DFT results

Compound, Space group, Case, Functional, Remark, Result
Ni1 Pd2 Sc1, P4/mmm, -, r2SCAN meta-GGA, -, density of states within about 0.4 eV of the Fermi level 0.646 states/eV per atom; spin polarisation near the Fermi level -49.25 %; largest spin moment on one atom 0.446 μB
Si2 Y1, -, "film with its surfaces parallel to the (110) planes, thickness ~8 Å, Lu replacing the outermost Y atoms", rev-vdW-DF2, -, work function 4.10 eV
Al4 In3 Mg1 Sr2, P-4m2, "Al-site Sn (Sn_{Al}) (site 1 of 3), 1/16 substitution", r²SCAN+rVV10, -, density of states within about 0.4 eV of the Fermi level 0.250 states/eV per atom
Sc5Ru4In, P4/mmm, "(101) surface, 9.4 Å film", r2SCAN meta-GGA, -, work function 3.60 eV
S8 Sn3 Ti1, P3m1, "neutral vacancy on the S sublattice (V_{S}) (site 1 of 8), 48-atom host supercell", DFT-LDA, "doubtful: the moment doesn't fit the electron count, so bands are partly filled on this k-mesh", net spin moment of the cell 1.736 μB; largest spin moment on one atom 0.452 μB
In2 N1 Zn1, Cmcm, -, DFT (PBEsol), -, density of states within about 0.4 eV of the Fermi level 0.241 states/eV per atom
Al3 Cu2 Rh1, P-3m1, "(11-20) surface, thickness t = 6.3 Å", r2SCAN meta-GGA, -, density of states within about 0.2 eV of the Fermi level 0.374 states/eV per atom
Al7P4As3, C2, "Se substituting for P (site 2 of 2), 1 in 8", HSE06 hybrid DFT, doubtful: it includes the strain energy of another functional's geometry, substitution energy 0.82 eV
Cr4FeAl6, Immm, -, DFT (PBEsol), not the ground state, volume 13.9 Å³ per atom
Mo3 N4 Zr3, R32, "Zr-site W (W_{Zr}), 1/12 substitution", DFT (PBEsol), -, density of states within about 0.4 eV of the Fermi level 0.540 states/eV per atom
Cd1 Se2 Te2 Zn3, P3m1, "(11-20) surface, thickness t = 6.3 Å", DFT-LDA, -, electron affinity 3.87 eV
K4AuCuAsP, Cm, -, AM05+U, -, volume 27.7 Å³ per atom